VSCl (P21/m) by r²SCAN+rVV10 → exfoliation energy 17.0 meV/Å^2
FeOBr (Pca21) by r²SCAN+U+rVV10 → exfoliation energy 13.0 meV/Å^2